Simulation summary

crystal & space group & system & theory & remark & result \\
\hline
beta-Ga2O3 & C2/m & N on O's site, in its lowest form at each charge & HSE06 & the supercell may bias an open shell's anisotropy; not checked against measurements & dE_f/dε for biaxial strain in the (001) plane, tension positive, q = 0 -66 meV/%; dE_f/dε (uniaxial stress ∥ [100], tensile ε > 0, q = 0) -18 meV/% \\
polar orthorhombic hafnium oxide & Pca2₁, No. 29 & Zr-on-Hf substitution, lowest formation energy configuration for each q & r²SCAN & the supercell may bias an open shell's anisotropy; not checked against measurements & strain derivative of the defect formation energy, dE_f/dε, for biaxial tension in the (001) plane, q = -1, EF at the VBM -60 meV/%; linear coefficient of E_f(ε) for uniaxial stress in the [100] direction, ε > 0 in tension, charge state -1, εF at the VBM 12 meV/% \\
α-quartz SiO2 & P3221 & As on Si's site next to a vacancy of O, in its lowest form at each charge & r²SCAN & the supercell may bias an open shell's anisotropy; not checked against measurements & dE_f/dε for biaxial strain in the (001) plane, tension positive, q = 0 10 meV/%; lowest slope of formation energy vs. tensile strain among defect orientations, uniaxial stress along [100], charge 0 -1 meV/%; maximum ∂E_form/∂ε over orientations, uniaxial tension along [100] with lateral relaxation, charge state 0 9 meV/% \\
sinoite (disilicon dinitride oxide) & - & H in an interstitial position adjacent to a Si vacancy, lowest formation energy configuration for each q & HSE06 & the supercell may bias an open shell's anisotropy; not checked against measurements & strain derivative of the defect formation energy, dE_f/dε, for biaxial tension in the (001) plane, q = -2, EF at the VBM -91 meV/%; linear coefficient of E_f(ε) for uniaxial stress in the [100] direction, ε > 0 in tension, charge state -2, εF at the VBM -75 meV/% \\
monoclinic IGZO & P2/m, No. 10 & Co-on-Ga substitution, ordered cations, ground-state configuration in each charge state & DD-r2SCAN & the supercell may bias an open shell's anisotropy; not checked against measurements & dE_f/dε for biaxial strain in the (001) plane, tension positive, q = 0 -4 meV/%; dE_f/dε (uniaxial stress ∥ [100], tensile ε > 0, q = 0) 9 meV/% \\
cubic yttrium oxide & - & O vacancy, lowest formation energy configuration for each q & HSE06 & the supercell may bias an open shell's anisotropy; not checked against measurements & minimum dE_f/dε over defect orientations for biaxial tensile strain in the (001) plane, q = +1, EF at the VBM -11 meV/%; maximum dE_f/dε over defect orientations for biaxial tensile strain in the (001) plane, q = +1, EF at the VBM -8 meV/%; lowest slope of formation energy vs. tensile strain among defect orientations, uniaxial stress along [110], charge +1, Fermi level at the valence band maximum -14 meV/%; strain coefficient of the formation energy (tension positive) for uniaxial loading along [110] with free lateral relaxation, most positive over orientations, charge +1, Fermi level at EV 8 meV/% \\
β-silicon nitride & - & Ti-on-Si substitution, lowest formation energy configuration for each q & DD-r2SCAN & the supercell may bias an open shell's anisotropy; not checked against measurements & strain derivative of the defect formation energy, dE_f/dε, for biaxial tension in the (001) plane, q = -2, EF at the VBM -239 meV/%; lowest slope of formation energy vs. tensile strain among defect orientations, uniaxial stress along [100], charge -2, Fermi level at the valence band maximum -171 meV/%; strain coefficient of the formation energy (tension positive) for uniaxial loading along [100] with free lateral relaxation, most positive over orientations, charge -2, Fermi level at EV -3 meV/% \\
hexagonal lanthanum oxide & P3̄m1, No. 164 & Fe-on-La substitution, lowest formation energy configuration for each q & r²SCAN & the supercell may bias an open shell's anisotropy; not checked against measurements & strain derivative of the defect formation energy, dE_f/dε, for biaxial tension in the (001) plane, q = +1, EF at the VBM 170 meV/%; lowest slope of formation energy vs. tensile strain among defect orientations, uniaxial stress along [100], charge +1, Fermi level at the valence band maximum 6 meV/%; strain coefficient of the formation energy (tension positive) for uniaxial loading along [100] with free lateral relaxation, most positive over orientations, charge +1, Fermi level at EV 46 meV/% \\
bixbyite indium oxide & - & Ru-on-In substitution, lowest formation energy configuration for each q & r²SCAN & the supercell may bias an open shell's anisotropy; not checked against measurements & strain derivative of the defect formation energy, dE_f/dε, for biaxial tension in the (001) plane, q = +2, EF at the VBM 41 meV/%; lowest slope of formation energy vs. tensile strain among defect orientations, uniaxial stress along [110], charge +2, Fermi level at the valence band maximum -3 meV/%; strain coefficient of the formation energy (tension positive) for uniaxial loading along [110] with free lateral relaxation, most positive over orientations, charge +2, Fermi level at EV 31 meV/% \\
argutite (germanium dioxide) & - & Y-on-Ge substitution, lowest formation energy configuration for each q & HSE06 & the supercell may bias an open shell's anisotropy; not checked against measurements & dE_f/dε for biaxial strain in the (001) plane, tension positive, q = 0 -262 meV/%; dE_f/dε (uniaxial stress ∥ [100], tensile ε > 0, q = 0) -72 meV/% \\
α-alumina & - & Au-on-Al substitution, lowest formation energy configuration for each q & DD-r2SCAN & the supercell may bias an open shell's anisotropy; not checked against measurements & dE_f/dε for biaxial strain in the (001) plane, tension positive, q = 0 -307 meV/%; dE_f/dε (uniaxial stress ∥ [100], tensile ε > 0, q = 0) -108 meV/% \\
baddeleyite (zirconia) & - & Ru-on-Zr substitution, lowest formation energy configuration for each q & DD-r2SCAN & the supercell may bias an open shell's anisotropy; not checked against measurements & strain derivative of the defect formation energy, dE_f/dε, for biaxial tension in the (001) plane, q = -1, EF at the VBM 30 meV/%; linear coefficient of E_f(ε) for uniaxial stress in the [100] direction, ε > 0 in tension, charge state -1, εF at the VBM -51 meV/% \\
cubic magnesium oxide & Fm3̄m, No. 225 & Mg vacancy adjacent to a N-on-O substitution, lowest formation energy configuration for each q & r²SCAN & the supercell may bias an open shell's anisotropy; not checked against measurements & minimum dE_f/dε over defect orientations for biaxial tensile strain in the (001) plane, q = +1, EF at the VBM -135 meV/%; maximum dE_f/dε over defect orientations for biaxial tensile strain in the (001) plane, q = +1, EF at the VBM -54 meV/%; lowest slope of formation energy vs. tensile strain among defect orientations, uniaxial stress along [110], charge +1, Fermi level at the valence band maximum -64 meV/%; strain coefficient of the formation energy (tension positive) for uniaxial loading along [110] with free lateral relaxation, most positive over orientations, charge +1, Fermi level at EV 10 meV/% \\
HfZrO4 & Pc & C on O's site next to F on O's site, an ordered alloy, in its lowest form at each charge & r²SCAN & the supercell may bias an open shell's anisotropy; not checked against measurements & strain derivative of the defect formation energy, dE_f/dε, for biaxial tension in the (001) plane, q = -2, EF at the VBM -112 meV/%; linear coefficient of E_f(ε) for uniaxial stress in the [100] direction, ε > 0 in tension, charge state -2, εF at the VBM 29 meV/% \\
anatase titanium dioxide & I4₁/amd, No. 141 & Fe-on-Ti substitution, lowest formation energy configuration for each q & HSE06 & the supercell may bias an open shell's anisotropy; not checked against measurements & strain derivative of the defect formation energy, dE_f/dε, for biaxial tension in the (001) plane, q = -2, EF at the VBM -184 meV/%; linear coefficient of E_f(ε) for uniaxial stress in the [100] direction, ε > 0 in tension, charge state -2, εF at the VBM -73 meV/% \\